Computed values

adsorbate-free Ru(0001), surface Ru atom (bonded to H and 9 Ru; level with the adsorbate-free surface's top heavy atom; one of 6 alike) beside reacted SiH3(NiPr2) (split into C6H14NSi (on Ru) and 3 × H (on Ru)), surface coverage 0.99 nm⁻² / r²SCAN on r²SCAN+rVV10 geometries (remark: other products may be lower) / net Bader charge of the ruthenium atom in the ground state 0.00 e / Bader charge of Ru with the core hole (hole charge included) -0.28 e